Within PBE, AuAg2Sn (space group P3m1) (remark: doubtful) is found to have a density of states within about 0.2 eV of the Fermi level of 0.317 states/eV per atom.
Within PBE, AlCu (space group Pm-3m) is found to have a density of states within about 0.2 eV of the Fermi level of 0.347 states/eV per atom, a mean Fermi velocity of 9.032 10⁵ m/s and an energy relative to the P-1 structure of 66.90 meV/atom.
A sheet of NbSnSe4 (on the lattice of NbSnS4) was studied in WC, where its density of states within about 0.2 eV of the Fermi level equals 0.428 states/eV per atom.
VAg3 (space group Pm-3m) (+1% [111] uniaxial strain) was studied in PBE, where its density of states within about 0.2 eV of the Fermi level equals 0.690 states/eV per atom, its mean Fermi velocity equals 3.332 10⁵ m/s, its spin polarisation near the Fermi level equals 38.47 %, its largest spin moment on one atom equals 2.765 μB, its energy relative to the unstrained cell equals 0.599 meV/atom and its uniaxial stress, positive in tension equals 1.148 GPa.
Zr2NbWC4 (space group C2/m) (-2.4% [100] uniaxial strain) was studied in PBE, where its density of states within about 0.2 eV of the Fermi level equals 0.352 states/eV per atom.
Within revTPSS, Nb2SiS (space group Imm2) (remark: doubtful) is found to have a density of states within about 0.2 eV of the Fermi level of 0.181 states/eV per atom.
Within PBEsol, NaScNb2O6 (space group P4/mmm) is found to have a density of states within about 0.2 eV of the Fermi level of 0.519 states/eV per atom.
B3 HfN was studied in PBE, where its density of states within about 0.2 eV of the Fermi level equals 0.317 states/eV per atom.
MgLiSn (space group F-43m) (+2% [111] uniaxial strain) was studied in PBE, where its density of states within about 0.2 eV of the Fermi level equals 0.433 states/eV per atom and its mean Fermi velocity equals 8.279 10⁵ m/s.
LiCu2 (space group P6/mmm) was studied in PBE+D3(BJ), where its density of states within about 0.2 eV of the Fermi level equals 0.277 states/eV per atom and its mean Fermi velocity equals 9.984 10⁵ m/s.
Within PBE, dhcp Mg (space group P63/mmc) (started as P63/mmc) (remark: doubtful) is found to have a density of states within about 0.2 eV of the Fermi level of 0.463 states/eV per atom and a mean Fermi velocity of 8.995 10⁵ m/s.
Within r²SCAN, TiNbV2N4 (space group P3m1) (-3% biaxial strain in the (0001) plane) is found to have a density of states within about 0.2 eV of the Fermi level of 0.441 states/eV per atom.